{"compound": "gaseous SnCl2(NMe2)2⁺", "system": "doublet, cation of: dichlorobis(dimethylamido)tin", "method": "ωB97X-D3(BJ)", "Hirshfeld charge on the Sn atom [e]": 0.68, "Hirshfeld charge on each Cl atom [e]": -0.10, "least positive Hirshfeld charge on one dimethylamido ligand [e]": 0.04, "most positive Hirshfeld charge on one dimethylamido ligand [e]": 0.48, "Hirshfeld spin population on the Sn atom": 0.03, "Hirshfeld spin population on each Cl atom": 0.01}
{"compound": "the gas-phase dissociative electron attachment e⁻ + AuBr2 → AuBr⁻ + Br", "method": "ωB97M-V//ωB97X-D3(BJ)", "remark": "not checked against measurements", "thermochemical threshold energy at 0 K [eV]": -0.09}
{"compound": "oxygen atom at a regular site near the amorphous HfO2/amorphous In2O3 interface", "system": "0.6 Å into the amorphous In2O3 from interface 1, total charge +1, reaction: O-H → H on another O, sought towards the channel's middle", "method": "HSE06 + transition-state theory with a kT/h prefactor", "remark": "one path at one site in one model; not checked against measurements", "log10 of the zero-point-corrected forward rate per second (at 125 °C)": 7.4, "log10 of the zero-point-corrected forward rate per second (at 400 °C)": 9.9, "log10 of the zero-point-corrected reverse rate per second (at 125 °C)": 7.2, "log10 of the zero-point-corrected reverse rate per second (at 400 °C)": 9.7}
{"compound": "perovskite (SrTiO3)_4 cell with Y occupying 2 of the Sr positions and 1 more left vacant", "system": "lowest-energy configuration found, zero stress, space group Pm, pseudocubic axes with a ≤ b ≤ c", "method": "PBEsol", "remark": "not checked against measurements", "lattice constant a [Å]": 3.782, "lattice constant b [Å]": 3.823, "lattice constant c [Å]": 3.842, "volume per formula unit [Å³]": 55.53, "mean bond angle at the anions that join octahedra [degrees]": 152.6, "largest deviation of a cell angle from 90° [degrees]": 1.4}